First-principles data

TiNbB₂ (space group Amm2), (001)-oriented surface by DFT-r2SCAN -> surface formation energy 2.7 J m⁻²
Sr6Ca2YO9 (space group P-31m), (2-1-12) surface by r2SCAN+rVV10 -> surface formation energy 0.6 J m⁻²
LiGa₆Si (space group Imma), (011)-oriented surface by r2SCAN+rVV10 -> surface formation energy 0.9 J m⁻²
Sr2Th2As3P (space group R-3m), (11-26) surface by r2SCAN+rVV10 -> surface formation energy 1.1 J m⁻²